Computed values

Formula & Functional & Remark & Niobium vacancy migration barrier in the [1$\bar{1}$0] direction [eV] & Niobium vacancy migration barrier in the [11$\bar{1}$] direction [eV] & Nb self-interstitial migration energy along [11$\bar{1}$] [eV] \\
\hline
Nb self-diffusion along the Σ3 (112)[1-10] symmetric tilt grain boundary in bcc Nb & DFT-PBEsol & the same calculation in r2SCAN missed its lab check & 0.60 & 0.38 & 0.01 \\